Computed values

r2SCAN gives Ga4AlNSb4 (R3m) a density of electronic states g(E) within roughly 0.2 eV on either side of the Fermi level of 0.120 states/eV per atom.